{"compound": "Sc3Pt2Ga", "space_group": "Immm", "system": "-1% biaxial strain in the (010) plane", "method": "SCAN+rVV10", "density of states within about 0.2 eV of the Fermi level [states/eV per atom]": 0.521}